compound, symmetry, theory, "⟨dNN⟩ (Mo site, 5-fold coordination) [Å]"
Mo2Cr2C3, C2/m, r²SCAN, 2.156